formula	symmetry	functional	volume [Å³/atom]
CrAl4	No. 229	vdW-DF3-opt1	18.0
MoCo2	No. 63	MACE-MPA-0 (machine-learned potential)	12.1
TiMo3	Immm	DFT (r2SCAN)	15.6
YSc2In2N5	I4/mmm	SevenNet-0 (machine-learned potential)	12.8